First-principles data

## Ca4PBr5 in C2/m, (010) surface plane, 6.2 Å film
DFT (r2SCAN) results
ionisation energy: 4.06 eV

## half-Heusler TiNiGe in F-43m, (110) surface, 9.9 Å film
DFT (PBEsol) results
ionisation energy: 4.24 eV

## K5H4F in Immm, (100) surface plane, 3.9 Å film
HISS results
ionisation energy: 4.50 eV

## LuAlO3 in Pnma, (001) surface, 5.1 Å film
DFT (PBEsol) results
ionisation energy: 5.82 eV

## MgPb4S4Se in C2/m, (010) surface, 8.2 Å film
hybrid DFT (HSE06) results
ionisation energy: 5.16 eV

## NaH2I in P21/m, isolated sheet, 3 layers
HSE06+D3 results
ionisation energy: 6.62 eV

## MgV2O2F8 in C2/m, isolated sheet, 2 layers
DFT (LDA) results
ionisation energy: 9.94 eV

## Ga2TeS, isolated sheet
r2SCAN+D3(BJ)-ATM results
ionisation energy: 5.75 eV

## Ba3GeO in Pnma, (001) surface, 14.9 Å film
r2SCAN+D3(BJ) results
ionisation energy: 1.72 eV

## FeCr2Se4 in C2/m, (010) surface plane, 9.0 Å film
HSE12 results
ionisation energy: 5.71 eV

## diindium pentatelluride in C2/m, isolated sheet, 1 layer
mTASK results
ionisation energy: 5.16 eV

## Pb3S2Te in C2/c, (010) surface plane, 13.0 Å film
BLYP results
ionisation energy: 4.48 eV

## Cu2SiSe3 in Cmc21, (100) surface plane, 5.7 Å film
HISS results
ionisation energy: 6.08 eV

## pyrite platinum pernitride, (001) surface plane, 7.2 Å film
HLE17 results
ionisation energy: 6.30 eV

## Mg2Zn3SSe4 in Imm2, (100) surface, 8.0 Å film
GAM results
ionisation energy: 5.85 eV

## SnAu2F8 in P-1, isolated sheet, 1 layer
HSE06+D3(BJ) results
ionisation energy: 10.26 eV

## Cd2Zn3S2Se3 in Imm2, (100) surface plane, 8.0 Å film
DFT (r2SCAN) results
ionisation energy: 5.96 eV

## Al2NP in Pmc21, (110) surface, 12.0 Å film
DFT (LDA) results
ionisation energy: 5.47 eV

## Li2CaI4 in C2/m, (110) surface plane, 13.0 Å film
DFT (r2SCAN) results
ionisation energy: 6.75 eV

## BaMgBiH in P3m1, (11-20) surface, 7.2 Å film
DFT (r2SCAN) results
ionisation energy: 4.28 eV

## MgHgTe2 in I-42d, (110) surface plane, 9.1 Å film
N12 results
ionisation energy: 5.12 eV

## SrNiF4, (010) film, about 7 Å thick (on the ordered crystal's own axes), with Br for the outermost F
BEEF-vdW results
ionisation energy: 6.94 eV

## Ge2Si in P-3m1, (10-10) surface, 13.7 Å film, hydrogen-capped
DFT (PBEsol) results
ionisation energy: 4.46 eV

## CdHgS2 in R-3m, (10-10) surface, 7.1 Å film
DFT (r2SCAN) results
ionisation energy: 5.20 eV